Computed values

Calculations on the neutral V_Al defect (site 3 of 3) in ordered Ga0.25Al0.75N (space group No. 156) (pure-element reservoirs, 32-atom supercell) with PBE+D3(BJ) (remark: doubtful: it includes the strain energy of another functional's geometry) yield a ΔEf of 9.38 eV.
Calculations on the neutral V_O defect (site 2 of 3) in BaSnP2O8 (space group No. 12) (pure-element reservoirs, 36-atom supercell) with r2SCAN+rVV10 yield a ΔEf of 4.27 eV.
Calculations on the neutral V_O defect (site 7 of 9) in LaYO3 (space group No. 1) (pure-element reservoirs, 30-atom supercell) with DFT (PBE) yield a ΔEf of 6.55 eV.
With MACE-MPA-0+D3(BJ) (machine-learned potential), we obtain for the neutral V_Se defect (site 2 of 3) in ordered WS0.5Se1.5 (space group No. 156) (pure-element reservoirs, 24-atom supercell) a ΔEf of 2.81 eV.
Calculations on a neutral Ti vacancy in TiCrC2 (space group R-3m) (28-atom cell, from the pure elements) with PET-OMat-S (machine-learned potential) yield a ΔEf of 5.11 eV.
Calculations on the neutral V_Se defect (next to 3 Ta) in TaWSe4 (space group No. 187) (pure-element reservoirs, 24-atom supercell) with PBE+D3(BJ) yield a ΔEf of 2.93 eV.
With DFT (r2SCAN), we obtain for the neutral V_Ir defect in IrO2 (space group No. 136) (O-rich environment, 24 atoms per supercell) a ΔEf of 0.96 eV.
With MACE-MPA-0 (machine-learned potential), we obtain for the neutral V_Si defect (site 3 of 9) in ordered Sn0.1Si0.9 (space group No. 8) (Sn-rich environment, 30 atoms per supercell) a ΔEf of 1.42 eV.